compound, case, method, remark, result
GaN(0001) with three F for every four top Ga atoms and adsorbed NH3, "not dissociated, surface concentration 0.95E14 cm-2", HSE06-D3//r2SCAN+rVV10, not checked against measurements; the slab has an unscreened polarization field; a bond of the surface opens, "adsorption energy, negative when adsorption is favourable -2.65 eV"
adsorbed CH3CH2OH on Mo(110), -, optB88-vdW//rev-vdW-DF2, the same calculation in rev-vdW-DF2 missed its lab check, "surface binding energy of the adsorbate, E_b (negative if bound) -0.96 eV; formation energy w.r.t. CH4(g) + H2O(g) + H2(g) 0.69 eV"
"HfCp(NMe2)3 adsorbed on fluorinated monoclinic HfO2(001), with 7.6 bridging F per nm²", "not dissociated, surface concentration 0.95E14 cm-2", RPBE-D3//r2SCAN+rVV10, "not checked against measurements; one of several forms of this termination; the surface is metastable, as it has a lower form", "adsorption energy, negative when adsorption is favourable -1.43 eV"
CHF3 on clean Rh(111), "not dissociated, surface concentration 1.01E14 cm-2", vdW-DF2, the same calculation in r2SCAN+rVV10 missed its lab check, "adsorption energy, negative when adsorption is favourable -0.20 eV"